{"compound": "Ag2La2O5", "space_group": "C2/m, no. 12", "system": "zinc at the silver position, 1 in 8", "method": "DFT-PBEsol", "substitution energy [eV]": -2.13}
{"compound": "MoWTa2S8", "space_group": "P-6m2, no. 187", "system": "antimony at the tungsten position, 1 in 4", "method": "HSE06+D3(BJ)", "remark": "doubtful: it includes the strain energy of another functional's geometry", "substitution energy [eV]": 5.26}
{"compound": "A15 Nb3Ge", "space_group": "Pm-3n", "system": "Ag substituting for Nb, 1 in 24", "method": "DFT-PBEsol", "substitution energy [eV]": 0.66}
{"compound": "AgIn2AsS2", "space_group": "I-4m2", "system": "Te substituting for As, 1 in 5", "method": "SevenNet-l3i5 (machine-learned potential)", "substitution energy [eV]": 0.20}
{"compound": "TiZr2C", "space_group": "P-6m2, no. 187", "system": "nitrogen at the carbon position, 1 in 8", "method": "r2SCAN+SOC", "remark": "doubtful: it includes the strain energy of another functional's geometry", "substitution energy [eV]": -1.91}
{"compound": "tetragonal perovskite TiPbO3", "system": "lutetium at the titanium position, 1 in 8", "method": "DFT-PBEsol", "substitution energy [eV]": 1.50}
{"compound": "Cr2La2C3", "space_group": "C2/m, no. 12", "system": "iron at the chromium position, 1 in 8", "method": "PET-OMat-S (machine-learned potential)", "substitution energy [eV]": 0.23}
{"compound": "InCuPdRh", "space_group": "F-43m, no. 216", "system": "ruthenium at the rhodium position, 1 in 8", "method": "r2SCAN+D3(BJ)-ATM", "remark": "doubtful", "substitution energy [eV]": 1.42}
{"compound": "WAl4", "space_group": "Cm", "system": "Sb substituting for W (11-fold site), 1 in 6", "method": "N12", "remark": "doubtful: it includes the strain energy of another functional's geometry", "substitution energy [eV]": 2.34}
{"compound": "Ni7Ru", "space_group": "Fm-3m, no. 225", "system": "copper at the ruthenium position, 1 in 4", "method": "r2SCAN+rVV10", "substitution energy [eV]": -0.63}
{"compound": "Ag3AsSe4", "space_group": "P-43m, no. 215", "system": "silicon at the arsenic position, 1 in 4", "method": "DFT-HSE06", "remark": "doubtful: it includes the strain energy of another functional's geometry", "substitution energy [eV]": -1.15}
{"compound": "NiO", "space_group": "R-3m, no. 166", "system": "hafnium at the nickel position, 1 in 14", "method": "DFT-PBEsol", "remark": "doubtful", "substitution energy [eV]": -4.83}
{"compound": "FeNb3Zr2", "space_group": "R-3m, no. 166", "system": "molybdenum at the iron position, 1 in 4", "method": "DFT-HSE06", "remark": "doubtful: it includes the strain energy of another functional's geometry", "substitution energy [eV]": -1.10}
{"compound": "Pd4TiZrHfAs4", "space_group": "Pm, no. 6", "system": "scandium at the zirconium position, 1 in 4", "method": "DFT-PBEsol", "substitution energy [eV]": -0.24}
{"compound": "InAgSe2", "space_group": "R-3m, no. 166", "system": "tin at the indium position, 1 in 7", "method": "DFT-HSE06", "remark": "doubtful: it includes the strain energy of another functional's geometry", "substitution energy [eV]": 0.48}
{"compound": "coesite (SiO2)", "space_group": "C2/c", "system": "Zn substituting for Si (site 1 of 2), 1 in 8", "method": "DFT-r2SCAN", "remark": "doubtful", "substitution energy [eV]": 9.37}
{"compound": "AgTi2", "space_group": "I4/mmm, no. 139", "system": "antimony at the titanium position, 1 in 18", "method": "BEEF-vdW", "remark": "doubtful: it includes the strain energy of another functional's geometry", "substitution energy [eV]": -0.42}
{"compound": "ScY3O6", "space_group": "R-3, no. 148", "system": "aluminum at the scandium position (site 1 of 2), 1 in 4", "method": "r2SCAN+rVV10", "substitution energy [eV]": 1.50}
{"compound": "Ti4GaGeN2", "space_group": "P-6m2", "system": "Sn substituting for Ga, 1 in 4", "method": "DFT-HSE06", "remark": "doubtful", "substitution energy [eV]": 0.58}
{"compound": "YRuCu", "space_group": "C2/m", "system": "Ti substituting for Y, 1 in 12", "method": "r2SCAN+SOC", "remark": "doubtful: it includes the strain energy of another functional's geometry", "substitution energy [eV]": 0.81}
{"compound": "Mo3NbHf2", "space_group": "R-3m, no. 166", "system": "tungsten at the hafnium position, 1 in 8", "method": "TM", "remark": "doubtful: it includes the strain energy of another functional's geometry", "substitution energy [eV]": 1.28}
{"compound": "CsKMgPb", "space_group": "Pm", "system": "Sb substituting for Pb, 1 in 12", "method": "SevenNet-l3i5 (machine-learned potential)", "substitution energy [eV]": -1.06}
{"compound": "La2Ti2SiO9", "space_group": "C2/m", "system": "Cd substituting for Ti (site 1 of 2), 1 in 4", "method": "r2SCAN+rVV10", "remark": "doubtful: it includes the strain energy of another functional's geometry", "substitution energy [eV]": 10.51}
{"compound": "τ-MnAl", "space_group": "P4/mmm", "system": "Ir substituting for Mn, 1 in 16", "method": "DFT-HSE06", "remark": "doubtful", "substitution energy [eV]": -1.76}
{"compound": "HfYBa2O6", "space_group": "Fm-3m, no. 225", "system": "molybdenum at the hafnium position, 1 in 4", "method": "optB86b-vdW", "remark": "doubtful: it includes the strain energy of another functional's geometry", "substitution energy [eV]": 0.28}
{"compound": "thortveitite-type In2Ge2O7", "space_group": "C2/m, no. 12", "system": "lithium at the germanium position, 1 in 6", "method": "DFT-r2SCAN", "substitution energy [eV]": 6.67}
{"compound": "ZnS", "space_group": "Cm, no. 8", "system": "silicon at the sulfur position (site 4 of 5), 1 in 20", "method": "DFT (LDA)", "remark": "doubtful: it includes the strain energy of another functional's geometry", "substitution energy [eV]": 4.41}
{"compound": "Al3Cu2Y", "space_group": "P6/mmm, no. 191", "system": "calcium at the yttrium position, 1 in 6", "method": "PET-OMAD-S (machine-learned potential)", "substitution energy [eV]": 0.78}
{"compound": "AlIn4N5", "space_group": "I-4m2, no. 119", "system": "carbon at the nitrogen position (site 3 of 3), 1 in 25", "method": "DFT (LDA)", "remark": "doubtful: it includes the strain energy of another functional's geometry", "substitution energy [eV]": 4.60}
{"compound": "Cu3TeS3F", "space_group": "R3m, no. 160", "system": "aluminum at the tellurium position, 1 in 4", "method": "PET-OMat-S+D3(BJ) (machine-learned potential)", "substitution energy [eV]": -3.18}
{"compound": "Ti8C5", "space_group": "R-3m, no. 166", "system": "germanium at the carbon position (site 3 of 3), 1 in 10", "method": "optB86b-vdW", "remark": "doubtful: it includes the strain energy of another functional's geometry", "substitution energy [eV]": 4.05}
{"compound": "BaCaMg", "space_group": "I4mm", "system": "Cu substituting for Mg, 1 in 9", "method": "AM05", "remark": "doubtful: it includes the strain energy of another functional's geometry", "substitution energy [eV]": 0.50}